First-principles data

At the HSE06 level, an O atom (bonded to 2 Si at 1.67 to 1.71 Å and 1 Hf at 2.44 Å; 3.2 Å from the defect's centre; 1.5 Å into the amorphous SiO2 from the interface) at interstitial H (charge +1; 0.1 Å into the amorphous SiO2 from the interface) in a stack of amorphous HfO2 on amorphous SiO2 (remark: one small model of the interface) shows a ground-state intrinsic atomic orbital (IAO) charge on the oxygen atom of -0.88 e. At the r²SCAN+rVV10 level, the reaction N(g) → N(surface) on initially bare Si(100), with buckled dimers (p(2×2)), after adsorbing 6.8 N per nm² (1.18 nm² cell) (remark: this method missed its lab check on metals; a rebuilt layer, which a real surface needn't reach) shows a cumulative average reaction energy up to this coverage, starting from zero of -6.20 eV.